Computed values

compound & space group & case & theory & remark & mean radial shift ⟨Δr⟩ of the defect's first neighbours (negative if inward) [Å] & largest host-atom relaxation distance [Å] \\
\hline
trigonal HfZrS$_3$Te & #156 & neutral S monovacancy (site 2 of 3), simulation box of 24 atoms & PBE+D3(BJ) & - & 0.028 & 0.044 \\
Hf3Zr4Sn & Pmm2 & neutral Hf-on-Zr antisite (next to 5 Hf, 1 Sn and 6 Zr), 32-atom cell & DFT-PBE & - & -0.011 & 0.022 \\
orthorhombic ZrTiSi$_4$ & #38 & neutral Si monovacancy (site 1 of 4), simulation box of 30 atoms & DFT-PBEsol & - & -0.059 & 0.294 \\
trigonal Mg$_6$S$_2$Se$_3$Te & #156 & neutral Mg monovacancy (next to 3 Se and 1 Te), simulation box of 48 atoms & DFT (r2SCAN) & - & -0.071 & 0.278 \\
cubic Y$_3$Au$_3$Sb$_4$ & #220 & neutral Sb monovacancy, simulation box of 40 atoms & DFT (r2SCAN) & - & -0.083 & 0.088 \\
rhombohedral CdHgS$_2$ & #160 & neutral S monovacancy (next to 1 Cd and 3 Hg), simulation box of 28 atoms & DFT (r2SCAN) & - & -0.345 & 0.677 \\
trigonal HfZrSn$_2$S$_8$ & #156 & neutral S monovacancy (site 2 of 8), simulation box of 36 atoms & PBE+D3(BJ) & - & 0.035 & 0.692 \\
trigonal Y$_3$Sc$_2$InP$_6$ & #156 & neutral Y monovacancy (site 3 of 3), simulation box of 48 atoms & DFT (r2SCAN) & - & 0.050 & 0.079 \\
B2 LuIr & Pm-3m & neutral Ir vacancy, 32-atom cell & DFT (r2SCAN) & - & -0.029 & 0.029 \\
trigonal NbMo$_3$S$_7$Se & #156 & neutral Mo monovacancy (site 1 of 3), simulation box of 36 atoms & PBE+D3(BJ) & - & -0.029 & 0.180 \\
B2 TiZn & - & neutral Zn-on-Ti antisite defect, simulation box of 32 atoms & DFT-PBEsol & - & -0.034 & 0.040 \\
trigonal Sn$_2$GeSi & #156 & neutral Sn monovacancy (next to 1 Ge and 3 Sn), simulation box of 36 atoms & DFT-PBE & - & -0.553 & 0.648 \\
AgFeC2O6 & R-3 & neutral O vacancy, 30-atom cell & DFT-PBE & not the ground state & 0.410 & 0.609 \\
monoclinic Mg$_5$ZnO$_6$ & #12 & neutral Zn-on-Mg antisite defect (site 1 of 3), simulation box of 24 atoms & DFT-PBE & - & 0.030 & 0.032 \\
rhombohedral GeSi$_3$ & #166 & neutral Si monovacancy (next to 3 Ge and 1 Si), simulation box of 32 atoms & DFT-PBE & - & -0.111 & 0.255 \\
orthorhombic Ge$_2$Si$_3$ & #44 & neutral Ge monovacancy (site 4 of 4), simulation box of 30 atoms & DFT-PBE & - & -0.231 & 0.330 \\
InGaS2 & Pmn21 & neutral In vacancy, 32-atom cell & DFT-PBEsol & - & 0.225 & 0.560 \\
monoclinic Mo$_4$S$_7$Se & #6 & neutral S monovacancy (site 5 of 7), simulation box of 24 atoms & PBE+D3(BJ) & - & -0.026 & 0.038 \\
monoclinic Sc$_2$In$_3$AlN$_6$ & #6 & neutral N monovacancy (next to 1 Al, 3 In and 2 Sc), simulation box of 24 atoms & DFT (r2SCAN) & - & 0.007 & 0.152 \\
trigonal GaAl$_3$N$_4$ & #156 & neutral Al monovacancy (site 3 of 3), simulation box of 32 atoms & DFT (LDA) & - & 0.222 & 0.237 \\
trigonal lanthanum yttriate (LaYO$_3$) & #156 & neutral Y monovacancy, simulation box of 30 atoms & DFT-PBEsol & - & 0.233 & 0.752 \\
trigonal Cd$_4$Zn$_2$SSe$_5$ & #156 & neutral Cd monovacancy (site 3 of 4), simulation box of 36 atoms & DFT (r2SCAN) & - & -0.218 & 0.252 \\
orthorhombic W$_2$MoSi$_6$ & #69 & neutral Si monovacancy (next to 3 Mo, 5 Si and 2 W), simulation box of 27 atoms & DFT-PBEsol & - & -0.006 & 0.125 \\
CoNiO3 & R-3 & neutral Ni-on-Co antisite, 40-atom cell & DFT-PBEsol & - & 0.027 & 0.031 \\